Computed values

Crystal, Symmetry, System, Functional, Remark, Result
RbOH, #11, -, LDA, -, reciprocal of the direction-averaged inverse hole effective mass 1.624 m_0
Ga3Sc2Sb5, Imm2, -, PBEsol, -, reciprocal of the direction-averaged inverse hole effective mass 0.901 m_0
SnCl₄, #13, cell parameters taken from ZrCl₄, PBE, doubtful, reciprocal of the direction-averaged inverse hole effective mass 2.243 m_0
InGa₂Al₂Sb₅, #160, -, r2SCAN, doubtful: the gap is so narrow that the bands may be inverted, reciprocal of the direction-averaged inverse hole effective mass 0.091 m_0
Ga₃AlAs₃Sb, #8, uniaxial strain ε = +1.6% along [001], r2SCAN, -, reciprocal of the direction-averaged inverse hole effective mass 0.124 m_0; elastic strain energy 2.084 meV atom⁻¹; uniaxial normal stress (compression negative) 1.762 GPa
Al₃As₂Sb, #8, "+3% (001) biaxial strain, out-of-plane dimension fixed", LDA, -, reciprocal of the direction-averaged inverse hole effective mass 0.185 m_0; elastic strain energy 20.53 meV atom⁻¹; average in-plane stress (tensile positive) 4.178 GPa
ordered W₀.₅Mo₀.₅S₂, #187, +1% biaxial strain parallel to (0001), r2SCAN+rVV10, -, reciprocal of the direction-averaged inverse hole effective mass 0.667 m_0; elastic strain energy 3.313 meV atom⁻¹; average in-plane stress (tensile positive) 2.894 GPa
YInAlN₃, #44, -, PBE, -, reciprocal of the direction-averaged inverse hole effective mass 0.425 m_0
SiO2, P6222, "+2.4% biaxial strain in the (10-10) plane, other dimensions held", WC, doubtful, reciprocal of the direction-averaged inverse hole effective mass 2.622 m_0
Cs4HgCdTe2, R-3m, -2% biaxial strain in the (0001) plane, PBE, doubtful, reciprocal of the direction-averaged inverse hole effective mass 0.766 m_0
KBiHf₂O₆, #38, -, r2SCAN, -, reciprocal of the direction-averaged inverse hole effective mass 1.756 m_0
ScBN₂, #156, -, rev-vdW-DF2, -, reciprocal of the direction-averaged inverse hole effective mass 1.140 m_0
anti-CdCl2-type Cs2O, R-3m, -, r2SCAN, -, reciprocal of the direction-averaged inverse hole effective mass 2.428 m_0
AgAlSSe, #9, -, PBEsol, -, reciprocal of the direction-averaged inverse hole effective mass 0.437 m_0
ZnGeO2, P4/nmm, -, LDA, -, reciprocal of the direction-averaged inverse hole effective mass 0.890 m_0
BaPbZr2O6, Pmm2, -, rVV10, doubtful, reciprocal of the direction-averaged inverse hole effective mass 1.671 m_0
Cd₅ZnSSe₅, #8, uniaxial strain ε = -1.2% along [010], LAK, -, reciprocal of the direction-averaged inverse hole effective mass 0.327 m_0
phenacite-type Ge₃N₄, -, uniaxial strain ε = +2.4% along [11̄00], PBEsol, doubtful, reciprocal of the direction-averaged inverse hole effective mass 4.629 m_0; elastic strain energy 4.494 meV atom⁻¹
ordered Mg₀.₅Zn₀.₅Te, #8, -, mBJ, -, reciprocal of the direction-averaged inverse hole effective mass 0.460 m_0
Li₂BiNbO₆, #148, -, PBE, doubtful, reciprocal of the direction-averaged inverse hole effective mass 2.267 m_0
Ta₃VO₁₀, #6, +3.6% biaxial strain parallel to (001), GLLB-SC, doubtful, reciprocal of the direction-averaged inverse hole effective mass 3.240 m_0
ordered Bi₂Te₁.₅Se₁.₅, -, "two-dimensional structure, in-plane strain: +1.5%, biaxial", WC, -, reciprocal of the direction-averaged inverse hole effective mass 1.606 m_0
ordered In₀.₅Al₀.₅P, #115, -, PBE, -, reciprocal of the direction-averaged inverse hole effective mass 0.244 m_0
quartz-type GeO₂, -, -, TASK, doubtful, reciprocal of the direction-averaged inverse hole effective mass 4.139 m_0
berlinite (AlPO₄), -, -, GLLB-SC, doubtful, reciprocal of the direction-averaged inverse hole effective mass 4.739 m_0
BaAl2SnO6, R32, -, PBEsol, -, reciprocal of the direction-averaged inverse hole effective mass 1.122 m_0
Cs2AgSbCl6 double perovskite, Fm-3m, -1% biaxial strain in the (110) plane, PBEsol, -, reciprocal of the direction-averaged inverse hole effective mass 0.345 m_0; elastic strain energy 0.899 meV atom⁻¹; average in-plane stress (tensile positive) -0.439 GPa
MgSn₃O₄, #99, -, LDA, -, reciprocal of the direction-averaged inverse hole effective mass 1.165 m_0
W₂MoS₅Se, #8, uniaxial strain ε = -2% along [010], GFN1-xTB (tight binding), doubtful, reciprocal of the direction-averaged inverse hole effective mass 1.182 m_0
B₃P₂As, #119, +1% axial strain along [100] at fixed cross-section, GFN1-xTB (tight binding), -, reciprocal of the direction-averaged inverse hole effective mass 0.221 m_0; elastic strain energy 1.335 meV atom⁻¹; uniaxial normal stress (compression negative) 3.420 GPa
LiPbI3, Pm-3m, -, r2SCAN, -, reciprocal of the direction-averaged inverse hole effective mass 0.150 m_0
RbKH4N2, Pm, -0.75% uniaxial strain along [100], PBEsol, -, reciprocal of the direction-averaged inverse hole effective mass 1.445 m_0